First-principles data

crystal & space group & case & theory & result \\
\hline
TiSn3Se8 & P-3m1 & Sb substituting for Sn (site 2 of 2), 1 in 9 & DFT (LDA) & calculated E$_{gap}$ (HOMO-LUMO) 0.000 eV \\
InSb-I & - & point defect Cd$_{In}$, 1 in 16 & DFT-PBEsol & substitution energy E$_{sub}$ 0.4 eV \\